According to harmonic transition-state theory on r2SCAN+rVV10//rev-vdW-DF2, NH3(a) → NH2(a) + H(a) on the Al-terminated (001) face of θ-CuAl2 (remark: the same calculation in rev-vdW-DF2 missed its lab check on barriers) has a log10 of the forward rate constant in s⁻¹ (200 °C) of 4.7, a log10 of the forward rate constant in s⁻¹ (300 °C) of 6.1, a log10 of the forward rate constant in s⁻¹ (400 °C) of 7.0, a log10 of the backward rate constant in s⁻¹ (300 °C, per site at unit coverages) of 0.7 and a log10 of the reaction probability per collision from the gas (300 °C) of -1.2.

According to harmonic transition-state theory on r2SCAN+rVV10//rev-vdW-DF2, the reaction cyclo[CCCH2CHCHCCH2CH]* → cyclo[CCCH2CHCHCCHCH]* + H* on Rh(111) (remark: the same calculation in rev-vdW-DF2 missed its lab check on barriers; the slab's lower magnetic state isn't used) has a log10 of the forward rate constant in s⁻¹ (200 °C) of 9.4, a log10 of the forward rate constant in s⁻¹ (300 °C) of 10.1, a log10 of the forward rate constant in s⁻¹ (400 °C) of 10.6 and a log10 of the backward rate constant in s⁻¹ (300 °C, per site at unit coverages) of 5.5.

According to harmonic transition-state theory on rev-vdW-DF2, the dissociation of adsorbed CCCHCCHO into adsorbed CCCHCCO and H on Cu(111) (remark: this method missed its lab check on barriers) has a log10 of the forward rate constant in s⁻¹ (200 °C) of 4.5, a log10 of the forward rate constant in s⁻¹ (300 °C) of 6.2, a log10 of the forward rate constant in s⁻¹ (400 °C) of 7.3 and a log10 of the backward rate constant in s⁻¹ (300 °C, per site at unit coverages) of 9.1.

At the harmonic transition-state theory on r2SCAN+rVV10//rev-vdW-DF2 level, the dissociation of adsorbed BF3 into adsorbed BF2 and F on W(110) (remark: the same calculation in rev-vdW-DF2 missed its lab check on barriers) shows a log10 of the forward rate constant in s⁻¹ (200 °C) of 9.0, a log10 of the forward rate constant in s⁻¹ (300 °C) of 9.7, a log10 of the forward rate constant in s⁻¹ (400 °C) of 10.2, a log10 of the backward rate constant in s⁻¹ (300 °C, per site at unit coverages) of 10.4 and a log10 of the reaction probability per collision from the gas (300 °C) of 0.0.